Computed values

HSE06-D3//r2SCAN+rVV10 run on HF/Si(100) adsorption system, bare p(2×2) substrate with buckled dimers, coverage 0.85 per nm², reacted: split into F (on Si) and H (on Si), 1 F-H bond opened (remark: the same calculation in r2SCAN+rVV10 missed its lab check; other products may be lower) finished: reactive adsorption energy E_ads vs. gas-phase adsorbate (more negative = stronger binding) = -2.89 eV
r2SCAN+rVV10 run on SiCl2 adsorbed on hydroxylated monoclinic HfO2(-111), with 2.3 terminal OH and 2.3 bridging OH per nm², coverage 0.76 per nm², reacted: split into SiCl (on Hf and O) and Cl (on Hf), 1 Si-Cl bond opened (remark: not checked against measurements; other products may be lower) finished: reactive adsorption energy E_ads vs. gas-phase adsorbate (more negative = stronger binding) = -3.16 eV